formula & functional & remark & valence band lineup (bottom layer measured from the top layer) [eV] \\
\hline
MgAl$_2$S$_4$/HfSeS van der Waals heterostructure & r2SCAN+rVV10 with HSE06 band edges & this method failed a lab check: barrier for holes & -0.208 \\
phosphorene/SnS$_2$ van der Waals heterostructure & r2SCAN+rVV10 with HSE06 band edges & unreliable, as it has next to no gap; this method failed a lab check: barrier for holes & -1.84 \\
CdPSe3 on In2Se3-tet & r2SCAN+rVV10 with HSE06 band edges & this method failed a lab check: barrier for holes & 0.733 \\
Mg(OH)2 on In2Se3-tet & r2SCAN+rVV10 with HSE06 band edges & this method failed a lab check: barrier for holes & 0.165 \\
phosphorene/ZrSeS van der Waals heterostructure & r2SCAN+rVV10 with HSE06 band edges & this method failed a lab check: barrier for holes & -0.772 \\
ZrS$_2$/InSe van der Waals heterostructure & r2SCAN+rVV10 with HSE06 band edges & this method failed a lab check: barrier for holes & 0.476 \\
Mo0.5W0.5Te2 on HfS2 & r2SCAN+rVV10 with HSE06 band edges & unreliable, as it has next to no gap; this method failed a lab check: barrier for holes & -1.85 \\
In2Se3-tet on MgPSe3 & r2SCAN+rVV10 with HSE06 band edges & this method failed a lab check: barrier for holes & -1.10 \\
MoS$_2$/PtS$_2$ van der Waals heterostructure & r2SCAN+rVV10 with HSE06 band edges & this method failed a lab check: barrier for holes & -0.645 \\
Mo$_x$W$_{1-x}$S$_2$ (x = 0.75)/WSe$_2$ van der Waals heterostructure & r2SCAN+rVV10 with HSE06 band edges & this method failed a lab check: barrier for holes & 0.901 \\
MoSeTe on WSeS & r2SCAN+rVV10 with HSE06 band edges & this method failed a lab check: barrier for holes & -0.844 \\
Mg(OH)2 on SbI3 & r2SCAN+rVV10 with HSE06 band edges & this method failed a lab check: barrier for holes & -0.746 \\